First-principles data

Ga2SSe2 (space group I41md), neutral S interstitial, 50-atom cell / LDA / theoretical max. energy gap near E<sub>F</sub>: 1.647 eV / theoretical E<sub>gap</sub> (HOMO-LUMO): 1.647 eV
MgZn2-type ScTc<sub>2</sub> / WC (remark: doubtful: it includes the strain energy of another functional's geometry) / enthalpy of formation: -0.29 eV/atom
RuTlOCl4, neutral Tl vacancy in a sheet, 28-atom cell, from the pure elements / PBEsol / ΔE<sub>f</sub>: 2.12 eV
Cs<sub>2</sub>TlMnCl<sub>6</sub>, (110)-cut slab, ~8 Å thick, indexed on the ordered crystal's axes, outermost Cl replaced by I / HSE06 / maximum site-projected spin moment: 4.245 μB
BaCaZn (space group P4/nmm, No. 129), (100) surface plane, 9.6-Å-thick slab / LDA (remark: doubtful: it includes the strain energy of another functional's geometry) / γ<sub>surf</sub>: 0.90 J/m²
MgAgLa<sub>4</sub>HgSn (space group Pmmm, No. 47) / OFR2 / enthalpy of formation: -0.43 eV/atom
Rb2TlBr3 (space group Immm) / r2SCAN (remark: doubtful) / harmonic average of the effective mass of holes over crystal directions: 1.139 m_0
CrAu<sub>8</sub>Ag<sub>2</sub> (space group P-1, No. 2) / rMS-RPBEl (remark: not the ground state) / density of states within about 0.4 eV of the Fermi energy: 0.352 states/eV per atom / spin polarization near the Fermi level: 17.07 % / maximum site-projected spin moment: 3.810 μB
Cd<sub>8</sub>Zn<sub>2</sub>S<sub>2</sub>Te<sub>5</sub>Se<sub>3</sub> (space group C2, No. 5) / PET-MAD-S 1.6 (machine-learned potential) / transverse sound velocity v<sub>t</sub> of the polycrystalline aggregate: 1.729 km s⁻¹ / Debye temperature derived from elastic moduli: 186.4 K
Mg<sub>4</sub>Pd<sub>3</sub> (space group R-3, No. 148), neutral palladium-on-magnesium antisite defect (Pd<sub>Mg</sub>) (next to 7 Mg and 7 Pd), Mg-rich environment, 28 atoms per supercell / r2SCAN / ΔE<sub>f</sub>: 1.86 eV
V<sub>2</sub>MoMn (space group F-43m, No. 216), (110) surface plane, 10.4-Å-thick slab / HSE06 (remark: doubtful: it includes the strain energy of another functional's geometry) / γ<sub>surf</sub>: 3.20 J/m²
TaPd (space group P4/mmm, No. 123), neutral vacancy on the tantalum sublattice (V<sub>Ta</sub>), 32-atom host supercell / HSE06 / density of states within about 0.4 eV of the Fermi energy: 0.635 states/eV per atom